Compound  System  Theory  Remark  Result
IrCp(CO)2/H2O thermal ALD process for Ir on Ir(111)  doses: 10 Pa for 2 s then 100 Pa for 10 s, with 5 s purges  a mean-field microkinetic model on rev-vdW-DF2 (worse than guessing on published processes)  this model missed its lab check; the precursor already loosens a ligand as it lands; the model has no sink for the precursor's carbon, so any that stays limits growth; no growth of Ir, with solid C favoured; that may be false, as this functional puts deposition too far uphill  net Ir GPC at 200 °C 0.00 atoms/nm²; net Ir GPC at 300 °C 0.00 atoms/nm²; net Ir GPC at 400 °C 0.00 atoms/nm²
thermal atomic layer deposition of IrSi from cyclopentadienyliridium dicarbonyl and then SiH2Cl2 on the silicon-terminated IrSi(011) surface (lattice parameters b < a < c)  doses: 10 Pa for 2 s then 100 Pa for 10 s, with 5 s purges  a mean-field microkinetic model on RPBE//rev-vdW-DF2 (worse than guessing on published processes)  this model missed its lab check; growth from the precursor alone may be false; the precursor already loosens a ligand as it lands; the model has no sink for the precursor's carbon, so any that stays limits growth; some by-products' volatility is assumed; unlimited, CVD-like growth from an endless supply of gas, with solid C favoured  net Ir GPC at 400 °C 0.41 atoms/nm²; net Si GPC at 400 °C 0.46 atoms/nm²